According to SevenNet-l3i5 (machine-learned potential), ScAg₃AsPO₈ [No. 8] has a ΔH_f of -1.6 eV atom⁻¹. At the HSE06 hybrid DFT level, Hf₂ZrNi (110) [No. 123] (6.7 Å film) shows a density of states N(E) averaged over approximately E_F ± 0.2 eV of 0.822 states/eV per atom. According to DD-r2SCANH, the P_In defect in hexagonal InGaO₃ (1 in 8) has a theoretical energy of the lowest unoccupied state relative to the highest occupied state of 2.542 eV. At the SG4 level, the Hf_Zr defect in Zr₃Au₃Cu₂ [No. 189] (1 in 9) (remark: doubtful: it includes the strain energy of another functional's geometry) shows an energy of substitution of 0.0 eV. At the rev-vdW-DF2 level, the Zr_Ti defect (14-fold site) in omega-titanium (1 in 36) shows a density of states N(E) averaged over approximately E_F ± 0.4 eV of 1.201 states/eV per atom. According to r2SCAN meta-GGA, RbKSe₅ [No. 8] has a mean atomic volume of 30 A^3/atom. At the r2SCAN meta-GGA level, the (100) surface of ScAu8Ag2 [C2/m] (21.4 Å film) shows a density of states N(E) averaged over approximately E_F ± 0.2 eV of 0.272 states/eV per atom. According to r2SCAN meta-GGA, the Sr_Ti defect in TiS₂ (titanium disulfide) [No. 141] (1 in 8) (remark: doubtful: the moment doesn't fit the electron count, so bands are partly filled on this k-mesh) has a cell spin magnetic moment of 0.556 μB and a largest single-site spin moment (m_max) of 0.070 μB.